Formula & Space group & System & Theory & Remark & Result & expt. \\
\hline
RhCo$_{3}$Ag & R3m, rhombohedral & - & MACE-MPA-0 (machine-learned potential) & - & VRH shear modulus G 74.90 GPa; polycrystalline Young's modulus (Hill) 196.1 GPa; single-crystal elastic constant C11 312.7 GPa; single-crystal elastic constant C12 130.7 GPa; single-crystal elastic constant C13 93.40 GPa; single-crystal elastic constant C33 284.1 GPa & - \\
MgPbHg$_{6}$Se$_{8}$ & Pm, monoclinic & - & PET-OMat-S (machine-learned potential) & - & VRH shear modulus G 8.88 GPa; polycrystalline Young's modulus (Hill) 24.78 GPa; ν (Hill average) 0.395; polycrystalline longitudinal sound velocity 2.735 km s⁻¹; v$_{t}$ (polycrystal) 1.141 km s⁻¹; Debye temperature Θ$_{D}$ from the average sound velocity 121.8 K & - \\
Ta$_{3}$In$_{2}$Te$_{6}$ & R32, rhombohedral & - & PET-MAD-S 1.6 (machine-learned potential) & - & VRH shear modulus G 17.71 GPa; polycrystalline Young's modulus (Hill) 45.88 GPa; single-crystal elastic constant C11 76.21 GPa; single-crystal elastic constant C12 28.04 GPa; single-crystal elastic constant C13 19.71 GPa; single-crystal elastic constant C33 55.49 GPa & - \\
Ni$_{4}$AuIn & C2/m, monoclinic & - & MACE-MPA-0 (machine-learned potential) & - & VRH shear modulus G 45.78 GPa; polycrystalline Young's modulus (Hill) 123.6 GPa; ν (Hill average) 0.350; polycrystalline longitudinal sound velocity 4.218 km s⁻¹; v$_{t}$ (polycrystal) 2.028 km s⁻¹; Debye temperature Θ$_{D}$ from the average sound velocity 284.5 K & - \\
CrFePt6 & P4/mmm & - & PET-OMat-S (machine-learned potential) & - & VRH shear modulus G 82.55 GPa; polycrystalline Young's modulus (Hill) 214.1 GPa; single-crystal elastic constant C11 251.4 GPa; single-crystal elastic constant C12 138.7 GPa; single-crystal elastic constant C13 138.7 GPa; single-crystal elastic constant C33 244.7 GPa & - \\
ScTa2Ga4 & I4/mmm & - & MACE-MPA-0 (machine-learned potential) & - & VRH shear modulus G 60.12 GPa; polycrystalline Young's modulus (Hill) 155.1 GPa; single-crystal elastic constant C11 186.0 GPa; single-crystal elastic constant C12 106.1 GPa; single-crystal elastic constant C13 76.41 GPa; single-crystal elastic constant C33 219.6 GPa & - \\
InFeGaF6 & C2 & - & PET-OMat-S (machine-learned potential) & - & VRH shear modulus G 10.73 GPa; polycrystalline Young's modulus (Hill) 29.15 GPa; ν (Hill average) 0.358; polycrystalline longitudinal sound velocity 3.553 km s⁻¹; v$_{t}$ (polycrystal) 1.669 km s⁻¹; Debye temperature Θ$_{D}$ from the average sound velocity 217.6 K & - \\
Nb$_{2}$AuAl$_{3}$ & R-3m, rhombohedral & on the lattice of Nb2NiAl3 & r²SCAN & - & VRH shear modulus G 144.5 GPa; polycrystalline Young's modulus (Hill) 358.6 GPa; single-crystal elastic constant C11 394.4 GPa; single-crystal elastic constant C12 112.3 GPa; single-crystal elastic constant C13 147.6 GPa; single-crystal elastic constant C33 487.7 GPa & - \\
Cs$_{6}$BiSbSe$_{6}$ & R3m, rhombohedral & - & PET-OMAD-S (machine-learned potential) & - & VRH shear modulus G 6.08 GPa; polycrystalline Young's modulus (Hill) 15.57 GPa; single-crystal elastic constant C11 16.95 GPa; single-crystal elastic constant C12 4.04 GPa; single-crystal elastic constant C13 11.40 GPa; single-crystal elastic constant C33 31.27 GPa & - \\
γ-cuprous iodide & F-43m, cubic & - & PET-MAD-S 1.6 (machine-learned potential) & - & VRH shear modulus G 15.81 GPa; polycrystalline Young's modulus (Hill) 42.56 GPa; single-crystal elastic constant C11 57.39 GPa; single-crystal elastic constant C12 40.48 GPa; single-crystal elastic constant C44 24.00 GPa; ν (Hill average) 0.346 & C11 = 45.1 GPa (sphalerite), C12 = 30.7 GPa (sphalerite), C44 = 18.2 GPa (sphalerite) \\
NiCuAl & Imma, orthorhombic & - & EAM (force field) & - & VRH shear modulus G 44.34 GPa; polycrystalline Young's modulus (Hill) 117.8 GPa; ν (Hill average) 0.329; polycrystalline longitudinal sound velocity 5.385 km s⁻¹; v$_{t}$ (polycrystal) 2.719 km s⁻¹; Debye temperature Θ$_{D}$ from the average sound velocity 378.6 K & - \\
CN & Pnnm, orthorhombic & - & GGA-PBEsol & - & VRH shear modulus G 336.4 GPa; polycrystalline Young's modulus (Hill) 767.3 GPa; ν (Hill average) 0.141; polycrystalline longitudinal sound velocity 15.12 km s⁻¹; v$_{t}$ (polycrystal) 9.777 km s⁻¹ & - \\
MnPd$_{5}$P & P4/mmm, tetragonal & - & MACE-MPA-0 (machine-learned potential) & - & VRH shear modulus G 58.01 GPa; polycrystalline Young's modulus (Hill) 154.3 GPa; single-crystal elastic constant C11 210.0 GPa; single-crystal elastic constant C12 134.7 GPa; single-crystal elastic constant C13 108.4 GPa; single-crystal elastic constant C33 237.5 GPa & - \\
CsCl-type VRu & - & started as CsCl type & PET-OMat-S (machine-learned potential) & - & VRH shear modulus G 68.56 GPa; polycrystalline Young's modulus (Hill) 186.8 GPa; single-crystal elastic constant C11 285.0 GPa; single-crystal elastic constant C12 197.5 GPa; single-crystal elastic constant C44 92.66 GPa; ν (Hill average) 0.363 & - \\
Sc$_{3}$Ni$_{4}$Zn$_{2}$ & C2/m, monoclinic & on the lattice of Sc3Pd4Zn2 & PET-OMat-S (machine-learned potential) & - & VRH shear modulus G 21.83 GPa; polycrystalline Young's modulus (Hill) 55.81 GPa; ν (Hill average) 0.278; polycrystalline longitudinal sound velocity 3.649 km s⁻¹; v$_{t}$ (polycrystal) 2.022 km s⁻¹; Debye temperature Θ$_{D}$ from the average sound velocity 259.3 K & - \\
Nb7Mn & I4/mmm & - & PET-OMat-S (machine-learned potential) & - & VRH shear modulus G 15.82 GPa; polycrystalline Young's modulus (Hill) 46.11 GPa; single-crystal elastic constant C11 199.1 GPa; single-crystal elastic constant C12 190.1 GPa; single-crystal elastic constant C13 145.9 GPa; single-crystal elastic constant C33 243.5 GPa & - \\
Pd$_{2}$Ge & I4/mmm, tetragonal & - & PET-MAD-S 1.6 (machine-learned potential) & doubtful: it relaxed to a cell whose proportions differ from the given one's by over 8% & VRH shear modulus G 29.90 GPa; polycrystalline Young's modulus (Hill) 83.72 GPa; relative total energy (P-62m phase taken as zero) 47.12 meV atom⁻¹; ν (Hill average) 0.400; polycrystalline longitudinal sound velocity 4.288 km s⁻¹; v$_{t}$ (polycrystal) 1.752 km s⁻¹ & - \\
TlCuSe & P4/nmm, tetragonal & - & LDA & - & VRH shear modulus G 9.00 GPa; polycrystalline Young's modulus (Hill) 25.19 GPa; single-crystal elastic constant C11 67.65 GPa; single-crystal elastic constant C12 18.09 GPa; single-crystal elastic constant C13 38.36 GPa; single-crystal elastic constant C33 51.02 GPa & - \\
AgCu$_{4}$NiBi$_{2}$ & Pm, monoclinic & - & PET-OMat-S (machine-learned potential) & - & VRH shear modulus G 25.21 GPa; polycrystalline Young's modulus (Hill) 69.21 GPa; ν (Hill average) 0.373; polycrystalline longitudinal sound velocity 3.466 km s⁻¹; v$_{t}$ (polycrystal) 1.562 km s⁻¹; Debye temperature Θ$_{D}$ from the average sound velocity 204.6 K & - \\
lithium orthothiostannate & I-42m, tetragonal & - & r²SCAN & - & VRH shear modulus G 12.48 GPa; polycrystalline Young's modulus (Hill) 31.77 GPa; single-crystal elastic constant C11 52.27 GPa; single-crystal elastic constant C12 14.83 GPa; single-crystal elastic constant C13 17.29 GPa & - \\
NbW$_{5}$Mo$_{2}$ & P4/mmm, tetragonal & - & PET-OMat-S (machine-learned potential) & - & VRH shear modulus G 118.3 GPa; polycrystalline Young's modulus (Hill) 309.5 GPa; maximum phonon frequency at Γ (simulation cell) 266.4 cm^-1; energy relative to the I4/mmm ordering -1.111 meV atom⁻¹; ν (Hill average) 0.308; polycrystalline longitudinal sound velocity 5.269 km s⁻¹ & - \\
HfTa$_{2}$Fe$_{3}$ & P4/mmm, tetragonal & on the lattice of NbTa2Fe3 & PET-OMat-S (machine-learned potential) & - & VRH shear modulus G 69.89 GPa; polycrystalline Young's modulus (Hill) 188.2 GPa; single-crystal elastic constant C11 310.0 GPa; single-crystal elastic constant C12 152.7 GPa; single-crystal elastic constant C13 153.8 GPa; single-crystal elastic constant C33 296.0 GPa & - \\
Mo$_{2}$ZnN & P6$_{3}$/mmc, hexagonal & - & PET-OMat-S (machine-learned potential) & - & VRH shear modulus G 71.04 GPa; polycrystalline Young's modulus (Hill) 190.7 GPa; single-crystal elastic constant C11 282.9 GPa; single-crystal elastic constant C12 190.3 GPa; single-crystal elastic constant C13 139.1 GPa; single-crystal elastic constant C33 307.2 GPa & - \\
CaB6 & Pm-3m & - & GGA-PBEsol & - & VRH shear modulus G 84.16 GPa; polycrystalline Young's modulus (Hill) 213.4 GPa; single-crystal elastic constant C11 440.4 GPa; single-crystal elastic constant C12 9.62 GPa; single-crystal elastic constant C44 39.40 GPa; ν (Hill average) 0.268 & Young's modulus = 451 GPa (CaB6 type) \\